According to r2SCAN, MgInSiN3 in Cc has a formation energy from the elements of -0.89 eV/atom.
According to PBEsol, YAgAl in P-6m2 has a formation energy from the elements of -0.45 eV/atom.
According to r2SCAN+rVV10, a sheet of ScGe2Sb3Te8 in Cm, #8 (2 layers) (remark: doubtful) has a work function Φ of 4.55 eV.
At the PBEsol level, the point defect V_Ti^{0} in La2Ti2O7 (lanthanum dititanate) in C2/m, #12 (33-atom cell, from the pure elements) shows an E_form of 12.82 eV.